First-principles data

V3W5 (space group Im-3m)
functional: HSE06
volume: 15 Å^3/atom

Co2STe (space group #115)
functional: r2SCAN
volume: 18 Å^3/atom

LaPdP (space group I41md)
functional: PBEsol
volume: 21 Å^3/atom

HgIn2PbBr4 (mercury indium lead bromide) (space group #12)
functional: PET-OMat-S (machine-learned potential)
volume: 36 Å^3/atom

LaNiO2 (lanthanum nickel oxide) (space group #123), -2.4% biaxial strain in the (001) plane
functional: PET-OMat-S (machine-learned potential)
volume: 13 Å^3/atom

Sc3AsS2Se4 (space group Cm)
functional: rVV10
volume: 23 Å^3/atom

Ti2IrB2 (titanium iridium boride) (space group #127)
functional: TPSS
volume: 11 Å^3/atom

Ag2Zn2In2Se3S3 (space group P1)
functional: SevenNet-0+D3(BJ) (machine-learned potential)
volume: 24 Å^3/atom

CuCdScS3 (copper cadmium scandium sulfide) (space group #8)
functional: PBEsol
volume: 22 Å^3/atom

Ti6WO12 (titanium tungsten oxide) (space group #148)
functional: PET-OMat-S (machine-learned potential)
volume: 11 Å^3/atom

In3GaTeSeS2 (space group #6)
functional: LDA
remark: doubtful: it relaxed to a cell whose proportions differ from the given one's by over 8%
volume: 24 Å^3/atom

CdHgSTe (space group #6)
functional: BEEF-vdW
volume: 32 Å^3/atom